Simulation summary

Formula	Space group	Case	Functional	Result
HgNbRh2	I4/mmm, tetragonal	-2% (001) biaxial strain	DFT-r2SCAN	strain normal to the (001) plane 2.499 %
Hf2N6NbTa3	P-6m2, hexagonal	-	OFR2	density of states within about 0.4 eV of the Fermi level 0.271 states/eV per atom
Ag2AuTe4TiTl	P-42m, tetragonal	-	DFT-r2SCAN	volume 33.4 Å³/atom
AlFeMnMo	P4mm, tetragonal	+3.6% (100) biaxial strain	DFT-r2SCAN	lowest optical phonon at the zone centre (negative if imaginary) 117.2 cm⁻¹
BeGe2P4Pb	I-4, tetragonal	lattice fixed to that of BeCdGe2P4	DFT (LDA)	density of states within about 0.2 eV of the Fermi level 0.484 states/eV per atom
F3GaK	P-1, triclinic	-	DFT-PBEsol	volume 17.5 Å³/atom
Br2Cl2F4KRb3	Amm2, orthorhombic	-	DFT-r2SCAN	mean electronic relative permittivity 2.574; long-wavelength refractive index (mean over directions) 1.604
AgPt	R-3m, rhombohedral	lattice fixed to that of PtPd	PBEsol+SOC	density of states within about 0.2 eV of the Fermi level 0.412 states/eV per atom